DFT results

[r2SCAN on HSE06 geometries] HfZrO4 (Pc), Sr_Hf-N_O complex, polar orthorhombic phase, Hf and Zr in alternate (001) planes, charge +2, spin 1/2, on the O site with 2 Hf and 1 Zr at a mean 2.11 Å, about C1 symmetry, nucleus: Sr with 7 O at 2.26 to 2.79 Å and 1 N at 2.53 Å, part of the defect, 2.53 Å from the atom with the most spin: nuclear quadrupole coupling constant of ⁸⁷Sr = 81.5 MHz, atomic spin population (Voronoi partitioning) = 0.003 electrons